Relaxed structures from a DFT study of interstitial O near the interface of HfO2/SiO2 on Si(110)

They can include metastable forms and reference structures, such as a clean host or a free molecule. Learned potentials proposed many of the starting structures, and made any amorphous part.

A periodic cell (H4Hf34O131Si122, charge -2), relaxed in r2SCAN:
291
Lattice="10.8885 0 0 0 11.549 0 -0.6497 0.8591 35.8661" pbc="T T T"
Si 8.02 10.072 0.09
Si 2.428 5.83 0.151
Si 8.059 6.001 0.238
Si 6.786 7.998 0.187
Si 6.855 3.93 0.302
Si 1.186 7.872 0.332
Si 2.61 9.766 0.338
Si 6.599 0.379 0.407
Si 8.252 2.018 0.368
Si 2.608 2.1 0.424
Si 1.141 3.915 0.52
Si 1.323 0.144 0.568
Si 4.003 5.945 2.035
Si 5.394 7.897 2.141
Si 9.39 9.874 2.14
Si 5.427 4.033 2.235
Si 5.287 0.19 2.325
Si 3.989 2.144 2.324
Si 9.369 5.964 2.251
Si 10.741 7.903 2.278
Si 3.977 9.777 2.262
Si 9.495 2.071 2.356
Si 10.733 4.041 2.425
Si -0.034 0.162 2.458
Si 2.655 5.976 4.074
Si 6.686 7.882 4.129
Si 8.062 9.805 4.118
Si 6.695 0.173 4.204
Si 2.612 2.14 4.236
Si 8.046 2.102 4.211
Si 6.706 4.048 4.207
Si 8.054 5.973 4.192
Si 1.243 7.883 4.184
Si 2.632 9.784 4.213
Si 1.307 0.174 4.32
Si 1.268 4.073 4.272
Si 5.334 0.189 6.121
Si 3.983 2.125 6.139
Si 9.417 2.121 6.147
Si 5.335 4.051 6.12
Si 3.965 5.972 6.068
Si 9.412 5.974 6.119
Si -0.095 7.885 6.129
Si 5.339 7.884 6.07
Si 3.988 9.801 6.138
Si 9.406 9.802 6.088
Si 10.773 0.183 6.161
Si -0.106 4.056 6.193
Si 6.677 0.197 8.048
Si 2.626 5.96 8.047
Si 8.04 5.977 8.029
Si 6.656 7.882 8.012
Si 8.025 9.801 8.028
Si 1.266 11.734 8.036
Si 2.619 2.122 8.06
Si 8.048 2.126 8.083
Si 1.255 4.043 8.126
Si 6.68 4.047 8.053
Si 1.268 7.897 8.055
Si 2.629 9.815 8.073
Si 9.451 5.993 9.904
Si 5.288 7.883 9.941
Si -0.154 11.724 9.873
Si 3.93 2.132 10.016
Si 9.44 2.12 10.006
Si 5.348 4.025 10.002
Si 3.952 5.93 10.022
Si -0.098 7.916 9.968
Si 3.947 9.824 10.042
Si 9.384 9.812 9.961
Si 5.312 11.749 9.971
Si -0.121 4.069 10.063
Si 2.396 2.168 11.845
Si 6.883 4.019 11.816
Si 8.12 5.996 11.797
Si 6.73 7.876 11.778
Si 1.147 11.731 11.765
Si 1.272 7.872 11.889
Si 8.067 9.819 11.938
Si 6.701 11.769 11.857
Si 8.145 2.056 11.981
Si 2.577 5.943 11.983
Si 2.555 9.847 11.988
Si 1.056 4.071 12.13
Si 5.396 4.097 13.541
Si 5.18 0.442 13.612
Si 3.853 2.343 13.598
Si 5.412 8.009 13.683
Si -0.108 11.715 13.719
Si 4.095 6.008 13.803
Si 9.305 6.002 13.807
Si -0.048 7.788 13.805
Si 4.128 9.927 13.773
Si 9.511 9.69 13.859
Si 9.239 1.897 14.13
Si 10.458 3.994 14.165
O 1.258 11.86 14.686
H 5.896 0.73 14.855
H 8.304 6.219 14.89
O 6.398 8.336 14.952
O 3.294 2.784 15.12
O 5.639 3.951 15.212
O 0.855 7.807 15.211
O 3.516 5.476 15.286
O 8.774 9.341 15.3
O 8.248 1.487 15.409
O 3.899 9.712 15.401
O 0.244 4.24 15.674
Si 4.109 4.031 15.858
Si 7.289 9.237 15.956
O 6.857 10.8 16.103
Si 1.262 11.544 16.264
O 0.44 10.157 16.398
Si 7.619 0.594 16.648
Si 0.932 8.627 16.6
Si 3.464 9.921 16.927
O 2.711 11.36 16.939
O 0.509 1.163 17.018
Si -0.166 4.506 17.212
O 2.433 8.688 17.205
O 9.364 5.389 17.348
O 4.033 3.924 17.44
O 7.179 8.503 17.366
O 6.529 1.425 17.535
O 8.795 11.658 17.647
O -0.043 8.027 17.706
O 10.379 3.161 18.03
O 1.016 5.265 18.011
O 4.54 9.941 18.131
Si 0.461 1.939 18.418
O 7.018 5.917 18.629
Si 8.606 5.778 18.708
O 1.914 2.342 19.015
Si 6.49 1.822 19.128
O 8.963 7.351 19.156
Hf 6.82 7.959 19.22
O 7.279 3.193 19.343
Si 10.463 8.01 19.262
Hf 3.645 3.725 19.377
Hf 9.097 11.139 19.524
O -0.124 1.02 19.648
Si 1.215 5.533 19.625
O 4.745 7.921 19.685
Si 4.218 9.502 19.692
O 4.981 2.073 19.752
O 2.798 5.57 19.841
O 7.702 9.642 19.887
O 7.241 0.633 19.984
O 0.554 6.977 20.014
O 10.371 9.457 19.979
O 8.966 5.011 20.087
O 2.724 9.844 20.14
O 0.533 4.351 20.484
O 4.997 4.821 20.509
Hf 6.967 4.577 20.741
O 5.238 10.132 20.77
O 6.696 6.749 21.014
Hf 1.579 1.497 21.111
O 2.976 2.987 21.155
Hf 4.462 6.668 21.485
O 9.017 11.314 21.544
Hf 6.894 10.809 21.661
O 3.145 12.063 21.805
Hf 10.063 4.693 21.94
O 3.048 7.989 22.012
O 0.697 11.224 22.01
Hf 4.545 2.15 22.066
O 6.355 3.089 22.06
O 9.53 7.468 22.105
Hf 2.468 10.024 22.17
Hf 9.977 9.463 22.262
O 8.04 5.053 22.539
O 7.78 9.234 22.597
O 5.609 12.032 22.637
O 9.427 2.913 22.695
O 3.374 5.601 22.838
Hf 7.713 7.157 22.835
O 0.993 2.184 22.862
O 0.505 5.561 22.989
O 0.925 8.812 22.971
O 5.587 7.439 23.109
Hf 10.116 0.913 23.277
Hf 1.744 7.003 23.495
O 3.699 2.926 23.764
Hf 7.545 2.948 23.761
O 3.762 10.044 23.765
O 8.198 1.012 23.86
O 9.762 10.518 23.913
O 5.92 4.704 24.457
Hf 3.957 4.866 24.617
O 6.274 10.163 24.612
Hf 4.946 11.702 24.619
Hf 4.862 8.52 24.672
O 6.024 1.892 24.761
Hf 1.847 2.334 24.821
O 8.285 6.783 24.763
O 3.304 7.182 24.827
O 0.117 1.214 25.056
O 3.079 0.781 25.249
O 1.995 4.316 25.302
O 0.632 6.826 25.362
Hf 8.252 10.554 25.463
O 7.914 3.566 25.645
Hf 7.088 5.48 26.05
O 5.796 7.094 26.01
O 9.704 9.25 26.042
Hf 9.758 7.365 26.146
O 8.822 12.062 26.508
O 4.493 9.264 26.608
Hf 6.378 2.412 26.732
O 3.786 5.462 26.669
O 5.252 11.852 26.675
Hf 1.651 5.694 26.897
O 1.539 2.075 26.953
O 4.342 2.651 26.997
O 7.303 9.804 27.053
Hf -0.158 12.135 27.138
O 8.524 6.165 27.338
O 1.608 10.898 27.348
Hf 3.219 0.851 27.393
O 6.146 4.344 27.411
Hf 4.378 7.341 27.497
O 0.077 4.641 27.642
O 2.381 7.616 27.622
O -0.153 7.407 27.981
Hf 5.689 10.211 27.975
Hf 1.018 9.112 28.287
O 6.766 1.801 28.513
Hf 4.3 4.104 28.483
O 2.378 4.626 28.538
O 10.281 10.499 28.534
O -0.45 1.817 28.584
Hf 1.037 3.062 28.92
O 5.368 8.49 28.935
O 3.956 11.18 28.899
Hf 9.692 5.671 29.014
O 2.921 2.097 29.143
O 4.745 6.072 29.065
O 7.895 11.374 29.581
O 8.257 4.521 29.758
Si 9.335 10.665 29.875
Si 7.061 1.179 29.974
O 1.546 8.945 30.114
O 0.197 4.55 30.177
O 8.882 9.177 30.234
O 4.882 3.548 30.296
O 9.599 6.791 30.644
Hf 3.636 12.221 30.606
O 5.69 0.775 30.674
Hf 5.234 7.229 30.667
O 1.682 11.944 30.832
O 7.989 2.151 30.856
O 10.162 11.345 31.044
Si 8.089 3.733 31.162
O 7.083 7.516 31.195
Si 8.635 7.937 31.21
O 0.544 2.428 31.288
O 3.871 8.482 31.286
Si 2.283 8.498 31.498
Si 0.038 3.924 31.685
Si 5.197 4.178 31.745
Si 0.332 0.794 31.838
O 4.716 5.703 31.846
O 1.786 6.995 31.877
O 6.797 4.16 32.035
O 9.385 4.034 32.12
O 3.73 11.428 32.456
O 1.067 4.625 32.728
O 9.005 8.406 32.729
O 1.91 9.447 32.746
O 4.421 3.178 32.797
O 9.841 1.322 32.879
Si 1.294 6.177 33.161
O 1.16 11.899 33.236
Si 2.446 10.911 33.255
O -0.155 6.668 33.66
Si 9.604 7.731 34.042
Si 9.187 1.148 34.297
Si 4.374 3.088 34.4
O 2.295 6.396 34.451
O 8.194 11.385 34.594
O 8.358 2.495 34.811
O 8.46 6.908 34.847
O 2.862 10.701 34.84
O 2.837 3.091 34.905
H 5.194 8.764 34.899
O 5.057 1.72 34.961
O 5.138 4.421 34.962
O -0.617 8.856 35.011
H -0.469 4.625 35.257
O -0.563 0.958 35.412

A periodic cell (H4Hf34O131Si122), relaxed in r2SCAN:
291
Lattice="10.8885 0 0 0 11.549 0 -0.6497 0.8591 35.8661" pbc="T T T"
Si 2.375 5.823 0.181
Si 6.737 3.941 0.342
Si 7.999 5.979 0.263
Si 6.681 7.95 0.261
Si 7.873 10.013 0.333
Si 1.13 7.861 0.36
Si 2.48 9.81 0.369
Si 6.464 0.352 0.513
Si 8.072 2.023 0.513
Si 2.564 2.105 0.455
Si 1.08 3.908 0.528
Si 1.197 0.204 0.592
Si 3.9 5.939 2.089
Si 5.282 7.881 2.193
Si 5.333 4.048 2.273
Si 9.298 5.946 2.274
Si 10.673 7.882 2.307
Si 3.867 9.774 2.285
Si 9.296 9.832 2.27
Si 5.156 0.187 2.402
Si 9.401 2.077 2.421
Si 3.906 2.16 2.368
Si 10.669 4.029 2.44
Si 10.73 0.152 2.475
Si 2.564 5.965 4.121
Si 6.613 0.168 4.247
Si 6.63 4.05 4.234
Si 7.98 5.969 4.217
Si 1.159 7.869 4.221
Si 6.595 7.87 4.169
Si 2.537 9.773 4.239
Si 7.966 9.789 4.215
Si 1.221 0.169 4.321
Si 2.52 2.14 4.266
Si 7.958 2.101 4.266
Si 1.179 4.067 4.304
Si 5.259 4.046 6.143
Si 3.889 5.963 6.101
Si 9.336 5.969 6.146
Si 5.258 7.873 6.106
Si 9.335 9.795 6.149
Si 5.255 0.184 6.158
Si 10.698 0.178 6.175
Si 3.909 2.12 6.16
Si 9.344 2.114 6.185
Si 10.702 4.051 6.223
Si 10.716 7.876 6.163
Si 3.913 9.796 6.154
Si 6.59 7.876 8.037
Si 1.206 11.73 8.042
Si 6.611 0.192 8.078
Si 2.554 2.118 8.082
Si 7.979 2.119 8.113
Si 1.19 4.037 8.145
Si 6.615 4.04 8.068
Si 2.558 5.952 8.076
Si 7.968 5.971 8.053
Si 1.207 7.89 8.074
Si 2.564 9.81 8.089
Si 7.953 9.797 8.072
Si 9.395 5.987 9.918
Si 10.676 11.72 9.877
Si 3.877 2.129 10.032
Si 9.386 2.115 10.02
Si 5.293 4.019 10.015
Si 3.9 5.922 10.04
Si -0.159 7.91 9.98
Si 5.231 7.876 9.962
Si 9.33 9.808 9.985
Si 5.254 11.745 9.999
Si -0.18 4.064 10.077
Si 3.895 9.818 10.051
Si 6.842 4.014 11.817
Si 8.077 5.99 11.817
Si 6.69 7.869 11.787
Si 1.105 11.727 11.757
Si 2.349 2.164 11.857
Si 1.228 7.862 11.883
Si 6.657 11.766 11.879
Si 8.1 2.053 11.993
Si 2.53 5.936 11.996
Si 2.502 9.839 11.984
Si 8.018 9.817 11.954
Si 1.013 4.067 12.133
Si 5.354 4.092 13.534
Si 5.132 0.435 13.628
Si 3.81 2.337 13.606
Si 5.37 8.002 13.683
Si -0.136 11.711 13.712
Si 4.055 6.004 13.809
Si 9.272 5.998 13.825
Si -0.08 7.783 13.797
Si 4.082 9.918 13.755
Si 9.486 9.687 13.85
Si 9.221 1.899 14.122
Si 10.44 3.993 14.163
O 1.241 11.851 14.671
H 5.824 0.703 14.892
H 8.278 6.214 14.914
O 6.355 8.333 14.957
O 3.264 2.778 15.137
O 5.616 3.945 15.204
O 0.848 7.813 15.191
O 3.49 5.473 15.301
O 8.756 9.332 15.296
O 8.228 1.479 15.398
O 3.847 9.695 15.383
O 0.268 4.234 15.66
Si 4.091 4.027 15.85
Si 7.271 9.225 15.937
O 6.84 10.784 16.114
Si 1.255 11.543 16.246
O 0.426 10.161 16.401
Si 7.609 0.583 16.625
Si 0.922 8.629 16.577
Si 3.443 9.914 16.911
O 2.699 11.358 16.938
O 0.507 1.169 17.001
Si -0.11 4.515 17.198
O 2.411 8.687 17.215
O 4.045 3.92 17.439
O 9.424 5.403 17.351
O 7.188 8.479 17.351
O 6.528 1.417 17.525
O 8.793 11.656 17.631
O -0.063 8.02 17.675
O 10.43 3.185 18.044
O 1.086 5.269 17.994
O 4.538 9.928 18.102
Si 0.488 1.94 18.398
O 7.065 5.885 18.638
Si 8.656 5.762 18.706
O 1.949 2.318 19.005
Si 6.522 1.81 19.106
O 8.991 7.336 19.175
Hf 6.863 7.938 19.186
Si 10.488 8.012 19.235
O 7.32 3.173 19.334
Hf 3.661 3.728 19.355
Hf 9.133 11.146 19.488
O -0.097 1.018 19.634
Si 1.273 5.565 19.6
O 4.784 7.907 19.661
Si 4.236 9.483 19.656
O 5.016 2.066 19.752
O 2.859 5.597 19.842
O 7.725 9.634 19.864
O 7.272 0.62 19.966
O 0.608 7.004 19.987
O 10.392 9.455 19.961
O 9.016 4.99 20.086
O 2.741 9.811 20.122
O 0.601 4.385 20.471
O 5.039 4.781 20.505
Hf 7.018 4.557 20.724
O 5.24 10.122 20.749
O 6.72 6.721 21.012
Hf 1.632 1.468 21.062
O 3.007 2.969 21.138
Hf 4.508 6.644 21.418
O 9.048 11.302 21.528
Hf 6.929 10.763 21.595
O 3.2 12.043 21.786
Hf 10.122 4.671 21.92
Hf 4.611 2.125 21.975
O 3.107 7.974 22.011
O 0.744 11.21 21.982
O 6.416 3.071 22.056
O 9.573 7.44 22.087
Hf 2.51 10.007 22.135
Hf 10.012 9.433 22.218
O 8.1 5.031 22.536
O 7.817 9.203 22.566
O 5.69 12.028 22.604
O 9.467 2.878 22.667
O 1.028 2.18 22.809
O 3.423 5.586 22.799
Hf 7.758 7.129 22.814
O 0.966 8.792 22.935
O 0.547 5.55 22.993
O 5.627 7.41 23.099
Hf 10.159 0.886 23.218
Hf 1.803 6.991 23.447
O 3.776 2.913 23.714
Hf 7.609 2.934 23.743
O 3.816 10.033 23.744
O 8.269 0.992 23.911
O 9.8 10.487 23.878
O 6.009 4.71 24.445
Hf 4.039 4.843 24.537
Hf 5.013 11.694 24.547
Hf 4.904 8.508 24.613
O 6.326 10.142 24.596
Hf 1.922 2.318 24.714
O 6.08 1.905 24.766
O 8.359 6.775 24.761
O 3.346 7.146 24.83
O 0.214 1.137 24.992
O 3.158 0.785 25.212
O 2.092 4.304 25.259
O 0.689 6.845 25.347
Hf 8.315 10.577 25.404
O 7.987 3.545 25.645
Hf 7.176 5.471 26.021
O 5.888 7.103 25.997
O 9.782 9.28 26.032
Hf 9.817 7.392 26.129
O 8.898 12.057 26.506
O 3.905 5.441 26.638
O 4.542 9.26 26.586
O 5.325 11.836 26.597
Hf 6.474 2.371 26.721
O 1.609 2.07 26.836
Hf 1.766 5.729 26.786
O 7.399 9.821 27.04
Hf -0.07 12.072 27.05
O 4.426 2.624 27.064
Hf 3.298 0.839 27.339
O 8.605 6.172 27.34
O 6.248 4.305 27.404
O 1.775 10.873 27.383
O 0.156 4.679 27.543
Hf 4.486 7.354 27.459
O 2.48 7.594 27.588
Hf 5.764 10.218 27.896
O -0.075 7.413 27.977
Hf 1.143 9.064 28.27
Hf 4.386 4.174 28.397
O -0.357 1.746 28.509
O 6.78 1.7 28.536
O 2.463 4.648 28.472
O -0.472 10.461 28.493
Hf 1.064 3.098 28.639
O 5.38 8.523 28.936
O 4.357 11.508 28.931
Hf 9.789 5.677 28.979
O 4.903 6.062 29.024
O 2.775 1.994 29.125
O 8.061 11.337 29.596
O 8.275 4.631 29.734
Si 9.504 10.644 29.831
Si 7.301 1.173 29.965
O 0.207 4.307 30.132
O 1.7 8.944 30.096
O 4.732 3.328 30.3
O 9.127 9.178 30.299
Hf 4.124 1.181 30.495
O 8.333 2.199 30.641
O 9.762 6.764 30.632
Hf 5.35 7.219 30.632
O 6.038 0.87 30.922
O -0.485 11.433 30.914
Si 8.181 3.751 31.081
O 7.221 7.495 31.056
Si 8.775 7.9 31.194
O 2.588 11.637 31.198
O 3.981 8.411 31.363
Si 2.386 8.469 31.498
O 0.443 2.276 31.685
Si 0.068 3.86 31.706
Si 5.205 4.062 31.716
O 4.822 5.606 31.723
O 6.802 3.927 31.902
O 1.81 7.006 31.896
O 9.408 4.075 32.113
Si -0.206 0.856 32.157
O 3.435 11.733 32.461
O 1.114 4.633 32.666
O 9.008 8.344 32.736
O 1.985 9.436 32.73
O 4.419 3.099 32.796
O 9.287 1.091 32.941
Si 1.286 6.176 33.169
O 0.837 11.739 33.201
Si 2.213 10.922 33.284
O -0.186 6.611 33.648
Si 9.576 7.671 34.07
Si 4.329 3.038 34.426
Si 8.938 1.128 34.507
O 2.259 6.397 34.472
O 2.705 10.832 34.823
O 8.111 2.469 34.914
O 2.782 3.033 34.905
O 5.082 4.387 34.947
O 8.406 6.883 34.865
H 5.122 8.781 34.941
O 8.147 11.305 34.891
O 5.006 1.664 34.983
O 10.248 8.817 35.002
O -0.552 1.228 35.271
H -0.518 4.602 35.257

A periodic cell (H4Hf34O131Si122), relaxed in r2SCAN:
291
Lattice="10.8885 0 0 0 11.549 0 -0.6497 0.8591 35.8661" pbc="T T T"
Si 2.4 5.886 0.207
Si 6.767 4 0.343
Si 8.021 6.047 0.273
Si 1.207 7.971 0.286
Si 6.704 8.017 0.279
Si 2.546 9.967 0.341
Si 7.904 10.074 0.37
Si 6.501 0.419 0.535
Si 8.11 2.086 0.533
Si 2.59 2.186 0.504
Si 1.212 0.295 0.636
Si 1.099 3.983 0.579
Si 3.931 5.998 2.106
Si 5.307 7.943 2.208
Si 5.369 4.108 2.283
Si 9.339 6.03 2.273
Si 10.737 7.965 2.263
Si 3.899 9.839 2.281
Si 9.321 9.889 2.298
Si 5.189 0.248 2.421
Si 3.943 2.224 2.399
Si 10.722 0.23 2.491
Si 9.407 2.156 2.456
Si 10.682 4.099 2.476
Si 2.591 6.024 4.132
Si 6.659 4.119 4.246
Si 8.015 6.038 4.22
Si 1.187 7.93 4.208
Si 6.617 7.927 4.184
Si 2.562 9.834 4.232
Si 7.991 9.841 4.238
Si 1.242 0.228 4.32
Si 6.64 0.223 4.266
Si 2.543 2.198 4.283
Si 7.97 2.164 4.296
Si 1.205 4.128 4.327
Si 3.908 6.016 6.115
Si 5.276 7.925 6.115
Si 5.276 0.233 6.171
Si 10.722 0.229 6.18
Si 3.933 2.172 6.173
Si 9.367 2.165 6.203
Si 5.281 4.103 6.151
Si 10.724 4.102 6.24
Si 9.362 6.023 6.154
Si 10.743 7.928 6.158
Si 3.931 9.848 6.156
Si 9.361 9.844 6.165
Si 1.227 0.225 8.049
Si 6.609 7.92 8.044
Si 6.631 0.234 8.089
Si 2.576 2.161 8.092
Si 7.999 2.162 8.126
Si 6.637 4.084 8.076
Si 2.578 5.995 8.088
Si 7.989 6.016 8.058
Si 1.228 7.934 8.075
Si 7.975 9.839 8.083
Si 2.584 9.853 8.093
Si 1.212 4.08 8.159
Si 9.413 6.022 9.924
Si 10.694 11.755 9.884
Si 9.403 2.15 10.033
Si 3.897 2.163 10.041
Si 5.312 4.054 10.023
Si 3.919 5.957 10.05
Si -0.14 7.945 9.982
Si 5.249 7.911 9.967
Si 9.349 9.842 9.995
Si 5.273 11.778 10.009
Si -0.163 4.098 10.085
Si 3.913 9.852 10.055
Si 6.857 4.042 11.826
Si 8.093 6.017 11.821
Si 6.706 7.896 11.79
Si 1.122 11.754 11.764
Si 2.364 2.191 11.861
Si 1.247 7.889 11.885
Si 6.673 11.791 11.89
Si 8.114 2.078 12.004
Si 2.546 5.961 12.003
Si 8.036 9.842 11.963
Si 2.52 9.867 11.989
Si 1.028 4.092 12.139
Si 5.369 4.114 13.544
Si 5.148 0.458 13.639
Si 3.825 2.359 13.61
Si 5.38 8.018 13.681
Si -0.122 11.724 13.718
Si 4.065 6.022 13.819
Si 9.289 6.011 13.827
Si -0.061 7.792 13.797
Si 4.1 9.939 13.761
Si 9.504 9.698 13.855
Si 9.232 1.909 14.132
Si 10.451 4.002 14.162
O 1.252 11.855 14.683
H 5.834 0.737 14.904
H 8.299 6.232 14.92
O 6.369 8.333 14.955
O 3.274 2.797 15.139
O 5.628 3.963 15.215
O 0.866 7.804 15.193
O 3.503 5.492 15.313
O 8.773 9.336 15.299
O 8.245 1.483 15.415
O 3.861 9.709 15.387
O 0.283 4.229 15.659
Si 4.1 4.043 15.857
Si 7.285 9.226 15.931
O 6.849 10.784 16.101
Si 1.258 11.531 16.254
O 0.437 10.144 16.401
Si 7.616 0.576 16.628
Si 0.939 8.615 16.581
Si 3.453 9.916 16.915
O 0.492 1.142 17.014
O 2.7 11.354 16.952
Si -0.102 4.5 17.194
O 2.429 8.68 17.214
O 9.433 5.388 17.348
O 7.2 8.48 17.345
O 4.048 3.919 17.446
O 6.526 1.395 17.533
O 8.789 11.637 17.642
O -0.042 8.002 17.681
O 10.433 3.17 18.038
O 1.096 5.252 17.99
O 4.548 9.93 18.107
Si 0.48 1.92 18.405
O 7.064 5.87 18.616
Si 8.653 5.743 18.697
O 1.947 2.286 19.007
Si 6.515 1.782 19.115
O 8.991 7.316 19.168
Hf 6.86 7.92 19.168
Si 10.491 7.987 19.236
O 7.318 3.145 19.338
Hf 3.657 3.689 19.355
Hf 9.125 11.122 19.496
O -0.11 1.007 19.647
Si 1.272 5.535 19.598
O 4.781 7.897 19.648
Si 4.235 9.475 19.654
O 5.008 2.036 19.757
O 2.856 5.571 19.851
O 7.718 9.613 19.867
O 7.271 0.599 19.98
O 0.6 6.971 19.992
O 10.389 9.431 19.965
O 9.006 4.966 20.077
O 2.738 9.806 20.116
O 0.595 4.338 20.443
O 5.035 4.75 20.491
Hf 7.009 4.526 20.723
O 5.231 10.105 20.759
O 6.71 6.69 20.988
Hf 1.621 1.444 21.072
O 3 2.938 21.144
Hf 4.484 6.612 21.387
O 9.049 11.268 21.546
Hf 6.919 10.744 21.605
O 3.186 12.016 21.798
Hf 10.111 4.596 21.892
Hf 4.591 2.095 22.004
O 3.088 7.947 21.974
O 0.732 11.177 22
O 6.399 3.041 22.057
O 9.57 7.43 22.086
Hf 2.509 9.98 22.134
Hf 10.009 9.405 22.22
O 8.102 5.001 22.528
O 7.802 9.178 22.559
O 5.674 11.991 22.627
O 9.442 2.815 22.651
O 1.011 2.148 22.817
O 3.393 5.552 22.762
Hf 7.74 7.108 22.77
O 0.53 5.501 22.937
O 0.964 8.766 22.935
O 5.611 7.387 23.069
Hf 10.137 0.847 23.223
Hf 1.781 6.947 23.4
O 3.744 2.9 23.719
Hf 7.587 2.878 23.741
O 3.825 10.002 23.741
O 8.246 0.948 23.905
O 9.795 10.411 23.924
O 5.951 4.692 24.425
Hf 3.986 4.844 24.527
Hf 4.901 8.464 24.598
O 6.354 10.098 24.623
Hf 5.026 11.643 24.581
Hf 1.922 2.279 24.734
O 8.275 6.801 24.74
O 6.037 1.882 24.765
O 3.338 7.117 24.76
O 0.181 1.142 24.996
O 3.187 0.766 25.242
O 2.049 4.257 25.251
O 0.636 6.73 25.272
Hf 8.343 10.448 25.442
O 7.935 3.518 25.633
Hf 7.103 5.442 25.995
O 5.815 7.068 26.003
Hf 9.786 7.277 26.067
O 10.001 9.196 26.176
O 8.864 11.96 26.487
O 3.833 5.412 26.636
O 4.537 9.26 26.577
O 5.365 11.808 26.639
Hf 6.418 2.344 26.727
Hf 1.67 5.647 26.805
O 1.61 2.027 26.872
O 7.434 9.643 27.043
Hf -0.097 12.088 27.024
O 4.383 2.548 27.186
O 1.7 10.867 27.193
O 8.568 6.087 27.287
Hf 3.272 0.76 27.389
O 6.182 4.292 27.378
Hf 4.391 7.349 27.442
O 2.396 7.572 27.363
O 0.106 4.528 27.54
Hf 0.95 9.036 27.83
O -0.051 7.161 27.856
Hf 5.795 10.16 27.898
Hf 4.362 4.181 28.415
O -0.444 1.74 28.483
O 6.849 1.731 28.518
O 2.422 4.554 28.48
O -0.468 10.477 28.483
Hf 1.039 3 28.701
Hf 9.757 5.574 28.936
O 5.343 8.497 28.926
O 4.827 6.07 29.01
O 4.319 11.395 28.978
O 2.634 1.769 29.245
O 1.894 8.785 29.523
O 8 11.274 29.548
O 8.234 4.561 29.728
Si 9.477 10.626 29.8
Si 7.313 1.15 29.939
O 0.182 4.272 30.133
O 9.144 9.145 30.25
O 4.656 3.261 30.306
Hf 4.098 1.085 30.575
O 9.76 6.718 30.556
Hf 5.359 7.209 30.619
O 8.353 2.136 30.659
O 1.671 9.494 30.759
O 6.028 0.882 30.876
O 10.3 11.494 30.865
O 7.238 7.469 31.017
Si 8.169 3.693 31.083
Si 8.799 7.862 31.144
O 4.076 8.411 31.465
O 0.453 2.269 31.697
Si 0.058 3.854 31.714
Si 5.18 4.018 31.701
O 4.84 5.572 31.672
Si 2.533 8.563 31.839
O 6.776 3.845 31.882
O 1.852 7.109 32.023
Si -0.227 0.842 32.136
O 9.392 4.051 32.114
O 3.322 11.799 32.184
O 1.115 4.662 32.635
O 9.056 8.312 32.681
O 4.399 3.124 32.827
O 9.3 1.101 32.965
O 0.849 11.612 33.04
Si 1.297 6.177 33.213
O 2.347 9.463 33.159
Si 2.357 11.086 33.275
O -0.181 6.595 33.687
Si 9.605 7.702 34.052
Si 9.007 1.17 34.54
Si 4.346 3.095 34.456
O 2.275 6.358 34.516
O 2.753 11.279 34.845
O 8.416 6.97 34.867
O -0.58 8.867 34.938
O 5.052 1.739 35.009
O 8.196 2.515 34.964
O 2.805 3.1 34.954
O 5.108 4.451 34.952
H 5.143 8.86 34.96
O 8.223 11.355 34.958
O -0.434 1.274 35.216
H -0.49 4.657 35.303
